Calculated properties

1. BaNiAs₂ [Cmcm]: DFT (r2SCAN) mass density 6.64 g cm⁻³, ΔE vs. competing phases 33 meV per atom, energy of cohesion 3.91 eV/atom, N(E_F) 0.36 per eV per atom
2. Ti₆C₂N [P4₂/mnm]: DFT (r2SCAN) mass density 4.68 g cm⁻³, ΔE vs. competing phases 4 meV per atom, energy of cohesion 6.33 eV/atom, N(E_F) 0.57 per eV per atom